Simulation summary

With r2SCAN meta-GGA, we obtain for NaNbS6 (space group Cc) a ⟨q_Bader⟩(Na) of 0.88 e, a ⟨q_Bader⟩(Nb) of 1.90 e and a ⟨q_Bader⟩(S) of -0.46 e.
With r2SCAN meta-GGA, we obtain for ScHf2Sn2 (space group P4/mbm) a ⟨q_Bader⟩(Sc) of 1.38 e, a ⟨q_Bader⟩(Hf) of 1.00 e and a ⟨q_Bader⟩(Sn) of -1.70 e.
With r2SCAN meta-GGA, we obtain for Li2CoCrS4 (space group C2/m) a ⟨q_Bader⟩(Li) of 0.90 e, a ⟨q_Bader⟩(Co) of 0.85 e, a ⟨q_Bader⟩(Cr) of 1.40 e and a ⟨q_Bader⟩(S) of -1.01 e.
Calculations on InSn2S4 (space group Cmmm) with r2SCAN meta-GGA yield a ⟨q_Bader⟩(In) of 1.42 e, a ⟨q_Bader⟩(Sn) of 1.22 e and a ⟨q_Bader⟩(S) of -0.97 e.
With r2SCAN meta-GGA, we obtain for Ti2MoCo (space group P4/mmm) a ⟨q_Bader⟩(Ti) of 1.18 e, a ⟨q_Bader⟩(Mo) of -1.09 e and a ⟨q_Bader⟩(Co) of -1.28 e.
Calculations on Bi2Ta3Se6 (space group P63/mcm) with r²SCAN+rVV10 yield a ⟨q_Bader⟩(Bi) of 0.42 e, a ⟨q_Bader⟩(Ta) of 1.51 e and a ⟨q_Bader⟩(Se) of -0.89 e.
Calculations on PtBi4 (space group C2/c) with r²SCAN+rVV10 yield a ⟨q_Bader⟩(Pt) of -0.92 e and a ⟨q_Bader⟩(Bi) of 0.23 e.
Calculations on α-P4S4 (space group C2/c) with r²SCAN+rVV10 yield a ⟨q_Bader⟩(P) of 0.61 e and a ⟨q_Bader⟩(S) of -0.61 e.
Calculations on Fe5O2F8 (space group P21/c) with r²SCAN+U yield a ⟨q_Bader⟩(Fe) of 1.76 e, a ⟨q_Bader⟩(O) of -1.23 e and a ⟨q_Bader⟩(F) of -0.79 e.
With r2SCAN meta-GGA, we obtain for Y5Ag2In4 (space group Pbam) a ⟨q_Bader⟩(Y) of 1.51 e, a ⟨q_Bader⟩(Ag) of -1.43 e and a ⟨q_Bader⟩(In) of -1.17 e.
Calculations on YZr2Ga6 (space group P6/mmm) with r2SCAN meta-GGA yield a ⟨q_Bader⟩(Y) of 1.57 e, a ⟨q_Bader⟩(Zr) of 1.44 e and a ⟨q_Bader⟩(Ga) of -0.74 e.
Calculations on Sr2ZrNbO6 (space group Fm-3m) with r2SCAN meta-GGA yield a ⟨q_Bader⟩(Sr) of 1.64 e, a ⟨q_Bader⟩(Zr) of 2.51 e, a ⟨q_Bader⟩(Nb) of 2.62 e and a ⟨q_Bader⟩(O) of -1.40 e.
Calculations on LaIn (space group Cmcm) with r2SCAN meta-GGA yield a ⟨q_Bader⟩(La) of 1.34 e and a ⟨q_Bader⟩(In) of -1.34 e.
Calculations on Y4MgAg3 (space group Pmmm) with r2SCAN meta-GGA yield a ⟨q_Bader⟩(Y) of 1.45 e, a ⟨q_Bader⟩(Mg) of -0.29 e and a ⟨q_Bader⟩(Ag) of -1.84 e.
With r2SCAN meta-GGA, we obtain for CuAuSe2S2 (space group P21/m) a ⟨q_Bader⟩(Cu) of 0.51 e, a ⟨q_Bader⟩(Au) of 0.29 e, a ⟨q_Bader⟩(Se) of -0.01 e and a ⟨q_Bader⟩(S) of -0.39 e.
With r2SCAN meta-GGA, we obtain for Gd2HfO5 (space group Pnma) a ⟨q_Bader⟩(Gd) of 2.18 e, a ⟨q_Bader⟩(Hf) of 2.60 e and a ⟨q_Bader⟩(O) of -1.39 e.
Calculations on Na4Au2BiSb (space group Amm2) with r²SCAN+rVV10 yield a ⟨q_Bader⟩(Na) of 0.81 e, a ⟨q_Bader⟩(Au) of -0.71 e, a ⟨q_Bader⟩(Bi) of -0.92 e and a ⟨q_Bader⟩(Sb) of -0.92 e.
Calculations on Ca2MgN (space group R-3m) with r2SCAN meta-GGA yield a ⟨q_Bader⟩(Ca) of 1.33 e, a ⟨q_Bader⟩(Mg) of -0.64 e and a ⟨q_Bader⟩(N) of -2.02 e.
Calculations on La3Pd2Ag3 (space group Cmcm) with r2SCAN meta-GGA yield a ⟨q_Bader⟩(La) of 1.44 e, a ⟨q_Bader⟩(Pd) of -1.02 e and a ⟨q_Bader⟩(Ag) of -0.76 e.
Calculations on Hf4BiSbAs2 (space group P-6m2) with r2SCAN meta-GGA yield a ⟨q_Bader⟩(Hf) of 1.57 e, a ⟨q_Bader⟩(Bi) of -1.24 e, a ⟨q_Bader⟩(Sb) of -1.35 e and a ⟨q_Bader⟩(As) of -1.85 e.
With r2SCAN meta-GGA, we obtain for Ni6RhZn2 (space group C2/m) a ⟨q_Bader⟩(Ni) of -0.04 e, a ⟨q_Bader⟩(Rh) of -0.43 e and a ⟨q_Bader⟩(Zn) of 0.33 e.
Calculations on LiNiU2S5 (space group Cmc21) with r2SCAN meta-GGA yield a ⟨q_Bader⟩(Li) of 0.90 e, a ⟨q_Bader⟩(Ni) of 0.53 e, a ⟨q_Bader⟩(U) of 2.04 e and a ⟨q_Bader⟩(S) of -1.10 e.
With r2SCAN meta-GGA, we obtain for Ba2Zn2GeSi (space group P-6m2) a ⟨q_Bader⟩(Ba) of 1.26 e, a ⟨q_Bader⟩(Zn) of -0.12 e, a ⟨q_Bader⟩(Ge) of -1.15 e and a ⟨q_Bader⟩(Si) of -1.13 e.
Calculations on MgPd12Al3 (space group P4/mmm) with r2SCAN meta-GGA yield a ⟨q_Bader⟩(Mg) of 1.62 e, a ⟨q_Bader⟩(Pd) of -0.57 e and a ⟨q_Bader⟩(Al) of 1.76 e.